Calculated properties

HfTi3Mo2C4N2 [C2] was studied in r2SCAN (remark: doubtful: the cell and its end members may not have kept one structure), where its energy of mixing from Hf2MoC2N and Ti2MoC2N in the Imm2 structure equals 6.860 meV/atom.